DFT results

We ran RPBE//rev-vdW-DF2 on the elementary step IrH(CO)₄* → Ir(CO)₄* + H* on O-covered Ir(111) with 7.8 preadsorbed O atoms per nm² (periodic surface cell of 1.03 square nanometres) (remark: the layer rearranges into a higher form than its reference, and a lower one may exist) and found that its transition-state energy relative to the gas-phase reactant is 0.85 eV.

We ran optB88-vdW//rev-vdW-DF2 on the elementary step CH₃CH(CH₃)OH* → CH₃CH(CH₃)O* + H* on Cl-covered Mo(110) with 8.0 preadsorbed Cl atoms per nm² (periodic surface cell of 1.12 square nanometres) (remark: the same calculation in rev-vdW-DF2 missed its lab check on clean surfaces' barriers; any barrier to entering the layer is left out) and found that its transition-state energy relative to the gas-phase reactant is 0.18 eV.

We ran optB88-vdW//rev-vdW-DF2 on the reaction HCOOH* → HCOO* + H* on Rh(111) precovered with 1.3 hfac per nm² (1.57 nm² cell, hfac: hexafluoroacetylacetonate) (remark: the same calculation in rev-vdW-DF2 missed its lab check on clean surfaces' barriers; any barrier to entering the layer is left out) and found that its transition-state energy relative to the gas-phase reactant is -0.47 eV.

When SiH₃CH₃(ads) → SiH₂CH₃(ads) + H(ads) on Si-terminated tetragonal MoSi₂(112), C₆H₆-precovered at 1.8 nm⁻² (periodic surface cell of 1.65 square nanometres) is calculated with RPBE//rev-vdW-DF2 (remark: any barrier to entering the layer is left out), the transition-state energy relative to the gas-phase reactant is 0.88 eV.